Calculations on a 2D sheet of ordered In$_{0.5}$Ga$_{0.5}$Cl$_3$ with hybrid DFT (HSE06) yield an average nearest-neighbor distance of 2.398 Å, a thickness d from the bottommost to the topmost atom of 2.781 Å, an a-axis lattice constant of 6.305 Å, an average distance d$_{avg}$ from In to the 6 nearest atoms of 2.527 Å and an average distance d$_{avg}$ from Ga to the 6 nearest atoms of 2.380 Å.

With MS-PBEl, we obtain for a (001)-oriented surface of IrRu$_5$Ti$_6$ [Immm, orthorhombic] (19.4-Å-thick slab) a DOS within ~0.2 eV of E$_F$ of 0.486 states/eV per atom.

With LAK, we obtain for MgPd2Ga [Fm-3m] a DOS within ~0.4 eV of E$_F$ of 0.375 states/eV per atom.

With hybrid DFT (HSE06), we obtain for a substitutional Nb impurity at the Ga site in corundum-type gallium(III) oxide (substitution level 1/16) (remark: doubtful: it includes the strain energy of another functional's geometry) an energy of substitution of 0.49 eV.

Calculations on SrAgO2 [P4/mmm] with DFT (r2SCAN) yield a bulk modulus B$_0$ of 106 GPa.

Calculations on a substitutional Al impurity at the Mn site in CrMnF$_5$ [C2/c, monoclinic] (substitution level 1/4) with DFT (PBEsol) yield an energy of substitution of -2.72 eV.

Calculations on FeNiMn12Pd2 [Amm2] with DFT (PBEsol) (remark: doubtful) yield an enthalpy of formation of 0.04 eV/atom.

Calculations on InGaAl4Sb4As2 [Cm] with r2SCAN+D3(BJ) (remark: doubtful: it includes the strain energy of another functional's geometry) yield an enthalpy of formation of -0.29 eV/atom.